Task: estimate the HSE06 result for Gd on Si's site in 3C-SiC (F-43m) (charge -1) (remark: from a small supercell, whose images affect the defect strongly).
Answer: Gd self-force constant (same in all directions) 23.4 eV/Å²

Q: What does HSE06 give for a gadolinium substitutional on gallium (GdGa) in GaAs (uncharged) (remark: from a small supercell, whose images affect the defect strongly)?
A: The Gd self-force constant (same in all directions) is 10.6 eV/Å².

Task: estimate the HSE06 result for a gadolinium substitutional on gallium (GdGa) in GaN (uncharged) (remark: from a small supercell, whose images affect the defect strongly).
Answer: on-site force constant of Gd along the softest direction 19.1 eV/Å², on-site IFC of Gd (intermediate axis) 22.6 eV/Å² and Gd self-force constant along the stiffest principal axis 22.6 eV/Å²